Simulation summary

Within r2SCAN, intermetallic NiAg3Al6 [P-3m1, #164] is found to have an enthalpy of formation of -0.11 eV atom⁻¹.

Within PBE+D3, a (0 1 0)-oriented ordered Cd0.5Zn0.5Se0.75Te0.25 surface [Cm, #8] (6.3-Å-thick slab) is found to have an E_vac − E_VBM of 5.59 eV.

ordered Ga0.2Al0.8As0.4P0.6 [P1, #1] was studied in PBEsol, where its calculated bandgap equals 1.38 eV.

A sheet of SnHgSe2 [Cm] (4 layers) was studied in PBE+D3, where its hole effective mass (harmonic mean over directions) equals 0.707 m_e.